Simulation summary

Formula	Space group	Method	Result
lakargiite (calcium zirconium oxide)	-	derived from HSE06, and from the study of doping limits (r2SCAN, against HSE06's band edges)	span between the two doping limits 3.66 eV
Ti8ON3	Cmmm	r2SCAN	volume 12.2 Å³/atom
Y5Ir2In4	Pbam	r2SCAN	density 8.05 g/cm³; energy above competing phases -5 meV/atom; cohesive energy 4.82 eV/atom; states at Fermi level 0.53 per eV per atom
BiS2	C2/m	a fit to the RPA's screening (on r2SCAN's bands)	inverse range of the screening 1.24 Å⁻¹